SiHI adsorbate on Mo$_{5}$Si$_{3}$(110), Si-terminated by RPBE//rev-vdW-DF2 (remark: the same calculation in rev-vdW-DF2 missed its lab check) → formation energy w.r.t. SiH$_{4}$(g) + HI(g) + H$_{2}$(g) -1.16 eV
α-cristobalite SiO2(101) with 4.9 single silanols per nm², band of the antisymmetric Ga-C stretch of CH3 bonded to Ga (one mode per cell) at the reacting site after the step O-H* + GaMe3 → O-GaMe2* + CH4, 1.6 nm² cell by rev-vdW-DF2 (remark: not checked against measurements; the product may have lower forms) → out-of-plane IR intensity per cell 6.6 km/mol
amorphous InGaZnO4 of low density (5.24 g/cm³), Zn atom (neighbours O at 1.90, 1.98, 1.99 and 2.20 Å; nearest metal Zn at 3.06 Å; 2.6 Å from the defect) at interstitial H (charge +1; as a hydroxyl; nearest metals Zn at 2.6 Å, In at 2.6 Å, In at 2.7 Å, Zn at 2.9 Å and Zn at 3.1 Å) by LAK on r2SCAN geometries (remark: such values missed their lab check; a learned potential made the glass) → QCC C_Q for Zn-67 29.1 MHz, quadrupolar asymmetry parameter η$_{Q}$ 0.05
dissociation of adsorbed CH$_{3}$NH into adsorbed CH$_{2}$NH and adsorbed H on the Si-terminated (021) surface of C49-TiSi$_{2}$ (indexed with a < c < b) by r2SCAN+rVV10//rev-vdW-DF2 (remark: not checked against measurements; the surface itself rearranges) → Δ$_{r}$E for separately adsorbed species 0.53 eV
transition state in the aqueous cleavage of the Ga-N bond of [Ga(OH)3-NH2]⁻ (a cluster model of GaN in an alkali) by acid hydrolysis with H3O⁺, 3 further explicit waters, etchant at 1 mol/L, hydrolysis; at this point: Ga-N breaks by B3LYP-D4/C-PCM → Ga-N bond distance (bond to the leaving group) 3.018 Å, imaginary-mode frequency ν$_{i}$ (magnitude) 130 cm⁻¹
reaction 31 Mo(s) + Mo(PhEt)2(g) → 16 Mo2C(s) + 10 H2(g), PhEt: ethylbenzene by RPBE//rev-vdW-DF2 (remark: this method missed its lab check, putting depositions too far uphill) → ΔE$_{el}$ for the reaction -4.61 eV, Gibbs free energy of reaction at 200 °C and 1 bar partial pressure of each gas -12.21 eV, Gibbs free energy of reaction at 300 °C and 1 bar partial pressure of each gas -13.25 eV, Gibbs free energy of reaction at 400 °C and 1 bar partial pressure of each gas -14.34 eV
aqueous reaction CH3COOH + Si(OH)3(OSiF(OH)2) → SiF(OH)2(OC(O)(CH3)) + Si(OH)4, undissociated solutes at 1 mol L⁻¹ in pure water, no explicit solvent molecules by ωB97M-V/C-PCM//B3LYP-D4 (remark: checked against only a few measurements) → ΔG at 25 °C 30.8 kJ mol⁻¹
Sn at the Σ5 (310)[001] symmetric tilt grain boundary in bcc Mo, substituting on the most compressed Mo site, one solute atom per 0.78 nm² by r2SCAN (remark: this method missed its lab check) → solute binding energy relative to a substitutional site in bulk Mo, negative if bound 0.06 eV
decomposition step of surface-bound cyclic C(CH$_{2}$CH$_{2}$)CHCHCHCHCH to cyclic C(CHCH$_{2}$)CHCHCHCHCH plus adsorbed H on Ru(10$\bar{1}$5) by rev-vdW-DF2 (remark: not checked against measurements) → Δ$_{r}$E for separately adsorbed species -0.74 eV
gaseous MnCp2, name: bis(cyclopentadienyl)manganese by binary-encounter-Bethe (BEB) theory on Hartree-Fock orbitals with an ωB97M-V threshold (remark: not checked against measurements; its ionization threshold is unsure; Hartree-Fock's electronic state may differ from DFT's; a ground state's spin is unsure) → total EI cross section (50 eV) 24.0 Å², total EI cross section (70 eV) 25.4 Å², total EI cross section (100 eV) 24.8 Å², total EI cross section (200 eV) 20.0 Å², total EI cross section (500 eV) 11.9 Å², total EI cross section (1000 eV) 7.29 Å²
hydrogen-terminated Si(001)-2×1 surface with SB steps in the rebonded configuration, reaction SiCl2(g) + H* → SiHCl2* (insertion in a surface bond) at a surface Si atom that is rebonded to a step, 4.73 nm² slab cell by ωB97M-V//r2SCAN+rVV10 (remark: not checked against measurements) → ΔE‡ (from the adsorbed state) 0.93 eV, transition-state energy relative to the separated reactants 0.29 eV, backward reaction barrier 2.15 eV, maximum uphill energy along the reaction pathway, from any state to any later one 0.93 eV
first saddle point along the Ge–Si bond-breaking path for GeH(GeH$_{3}$)$_{2}$-SiH$_{3}$ (SiGe cluster model) + H2O in the aqueous phase, 3 further explicit waters, in pure water, direct path with no adduct; at this point: Ge-O forms and Ge-Si breaks by B3LYP-D4/C-PCM → Ge-Si bond distance (bond to the leaving group) 3.478 Å, imaginary-mode frequency ν$_{i}$ (magnitude) 104 cm⁻¹, length of the partially formed Ge-O bond 2.005 Å, ∠(incoming group···central atom–leaving group) 152 deg